Computed values

crystal, space group, functional, remark, ΔH_mix relative to As2S3 (P21/c) and P2S3 (P21/c) [meV per atom]
monoclinic AsPS3, "Pc, #7", LDA, doubtful: it relaxed to a cell whose proportions differ from the given one's by over 8%, -0.627